Simulation summary

At the r2SCAN meta-GGA level, the (01-12) surface of delafossite AgAlO2 in R-3m (ending in O over AgAl) shows a vertical relaxation of surface oxygen (negative towards the centre of the slab) of -0.07 Å.
According to r2SCAN meta-GGA, Ag2CaF8Zr(100) in I-4, tetragonal (F-terminated, with F and 2 F beneath) has a vertical relaxation of surface fluorine (negative towards the centre of the slab) of -0.31 Å.